DFT results

| Formula | System | Method | Remark | Total energy relative to the wurtzite structure [meV per formula unit] |
|---|---|---|---|---|
| rock salt GaN with Li on 2.08% of the cation sites and Hf on 4.17% of the cation sites | stress-free, one quasi-random Ga45Hf2LiN48 cell | r²SCAN+rVV10 | this method missed its lab check | 771.2 |